DFT results

| formula | symmetry | theory | G0W0 ionization potential of the most stable surface [eV] | depth of the G0W0 conduction band minimum below the vacuum level at the most stable surface [eV] |
|---|---|---|---|---|
| In3Al2F9(10-10) surface | P63/m | band alignment in G0W0 (on r2SCAN's bands) | 8.37 | 1.32 |